Computed values

| compound | system | method | shortest W–O bond distance to the ligand's carboxyl O [Å] | length of the longest tungsten–carboxyl oxygen bond [Å] | W–O(oxo) bond distance [Å] | bond length R(W–OH) [Å] |
|---|---|---|---|---|---|---|
| [WO2(C3H3O4)2(OH)]- in aqueous media | distorted octahedral, singlet, ligand bound by 3 carboxyl O, protonated at carboxyl O ×2; ligand, in any protonation state: malonate | B3LYP-D4/C-PCM with no outer waters | 2.031 | 2.327 | 1.739 | 1.904 |